First-principles data

Crystal & Symmetry & Theory & Change in the HSE06 energy gap upon 1% in-plane stretching [meV] \\
\hline
Ga$_4$B$_9$N$_9$Se$_4$ & R-3m, No. 166 & HSE06, on r2SCAN+rVV10's cells & -271 \\